indium gallium oxide (amorphous, 1 In per 5 Ga), O atom (bonded to 3 Ga; 2.46 Å from the defect) at interstitial H (charge -1; as a hydroxyl; nearest metals Ga at 2.4 Å, Ga at 2.6 Å, Ga at 2.7 Å, Ga at 2.7 Å and Ga at 2.8 Å) by r2SCAN (remark: not checked against measurements; a learned potential made the glass; metals trap two of the electrons, and in HSE06 such forms are almost never as stable as charge +1; without the cell's charged background, about 0.2 eV higher per unit of positive charge; with the core hole its sign may differ) → initial-state O 1s binding-energy shift (relative to its element's mean in the defect-free film) 0.44 eV, initial-state O 1s binding-energy shift (relative to the same atom without the defect) -0.08 eV
indium zinc oxide (amorphous, 2 In per 1 Zn), O atom (bonded to 3 In; 2.75 Å from the defect) at an O vacancy holding one H (charge -1; as H on metal; the missing O was bonded to 3 In; nearest metals In at 1.7 Å, In at 2.3 Å, In at 2.5 Å, In at 3.0 Å and In at 3.0 Å) by r2SCAN (remark: not checked against measurements; a learned potential made the glass; the structure isn't a minimum in HSE06; it may ionize in a larger cell; metals trap two of the electrons, and in HSE06 such forms are almost never as stable as charge +1; without the cell's charged background, about 0.2 eV higher per unit of positive charge; with the core hole its sign may differ) → initial-state O 1s binding-energy shift (relative to its element's mean in the defect-free film) -0.07 eV, initial-state O 1s binding-energy shift (relative to the same atom without the defect) -0.20 eV
gallium zinc oxide (amorphous, 5 Ga per 1 Zn), O atom (bonded to 2 Ga and 1 Zn; 3.88 Å from the defect) at an O vacancy with one H 2.4 Å away (charge -1; as H on metal; the missing O was bonded to 3 Ga; the metals nearest to the vacant site are Ga at 1.5 Å, Ga at 1.7 Å, Ga at 2.1 Å, Ga at 3.1 Å and Zn at 3.4 Å) by r2SCAN (remark: not checked against measurements; a learned potential made the glass; metals trap two of the electrons; without the cell's charged background, about 0.2 eV higher per unit of positive charge; with the core hole its sign may differ) → initial-state O 1s binding-energy shift (relative to its element's mean in the defect-free film) -0.11 eV, initial-state O 1s binding-energy shift (relative to the same atom without the defect) -0.07 eV
indium zinc oxide (amorphous, 1 In per 5 Zn), O atom (bonded to 2 In and 1 Zn; 3.42 Å from the defect) at an O vacancy holding one H (charge -1; as H on metal; the missing O was bonded to 1 In and 3 Zn; nearest metals Zn at 1.9 Å, Zn at 2.0 Å, Zn at 2.1 Å, In at 2.6 Å and Zn at 3.1 Å) by r2SCAN (remark: not checked against measurements; a learned potential made the glass; metals trap two of the electrons, and in HSE06 such forms are almost never as stable as charge +1; without the cell's charged background, about 0.2 eV higher per unit of positive charge; with the core hole its sign may differ) → initial-state O 1s binding-energy shift (relative to its element's mean in the defect-free film) -0.33 eV, initial-state O 1s binding-energy shift (relative to the same atom without the defect) -0.05 eV
indium gallium oxide (amorphous, 1 In per 1 Ga), O atom (bonded to 2 In and 1 Ga; 3.23 Å from the defect) at an O vacancy (charge +2; the missing O was bonded to 3 Ga; nearest metals Ga at 2.2 Å, Ga at 2.2 Å, Ga at 2.8 Å, Ga at 2.9 Å and Ga at 3.5 Å) by r2SCAN (remark: not checked against measurements; a learned potential made the glass; without the cell's charged background, about 0.2 eV higher per unit of positive charge; with the core hole its sign may differ) → initial-state O 1s binding-energy shift (relative to its element's mean in the defect-free film) 0.32 eV, initial-state O 1s binding-energy shift (relative to the same atom without the defect) 0.07 eV
indium zinc oxide (amorphous, 1 In per 3 Zn), O atom (bonded to 2 In and 2 Zn; 3.31 Å from the defect) at an O vacancy holding one H (charge -1; as H on metal; the missing O was bonded to 3 In and 1 Zn; nearest metals Zn at 1.8 Å, In at 1.9 Å, Zn at 2.0 Å, In at 2.8 Å and In at 3.7 Å) by r2SCAN (remark: not checked against measurements; a learned potential made the glass; it may ionize in a larger cell; metals trap two of the electrons, and in HSE06 such forms are almost never as stable as charge +1; includes a lasting rearrangement of the glass; without the cell's charged background, about 0.2 eV higher per unit of positive charge; with the core hole its sign may differ) → initial-state O 1s binding-energy shift (relative to its element's mean in the defect-free film) -0.23 eV, initial-state O 1s binding-energy shift (relative to the same atom without the defect) -0.18 eV
amorphous mixed oxide of indium, gallium and zinc in the atomic proportions 1:1:2, O atom (bonded to 1 Ga and 3 Zn; 3.35 Å from the defect) at interstitial H (charge +1; as a hydroxyl; nearest metals Zn at 2.4 Å, Zn at 2.6 Å, Ga at 2.6 Å, In at 2.8 Å and Ga at 2.8 Å) by r2SCAN (remark: not checked against measurements; a learned potential made the glass; without the cell's charged background, about 0.2 eV higher per unit of positive charge; with the core hole its sign may differ) → initial-state O 1s binding-energy shift (relative to its element's mean in the defect-free film) 0.40 eV, initial-state O 1s binding-energy shift (relative to the same atom without the defect) 0.12 eV
amorphous mixed oxide of indium, gallium and zinc in the atomic proportions 3:2:1, O atom (bonded to 2 In and 1 Ga; 3.20 Å from the defect) at an O vacancy (charge +2; the missing O was bonded to 4 In; nearest metals In at 2.3 Å, In at 2.4 Å, In at 2.6 Å, In at 2.7 Å and Ga at 3.3 Å) by r2SCAN (remark: not checked against measurements; a learned potential made the glass; the structure isn't a minimum in HSE06; without the cell's charged background, about 0.2 eV higher per unit of positive charge; with the core hole its sign may differ) → initial-state O 1s binding-energy shift (relative to its element's mean in the defect-free film) 0.12 eV, initial-state O 1s binding-energy shift (relative to the same atom without the defect) 0.00 eV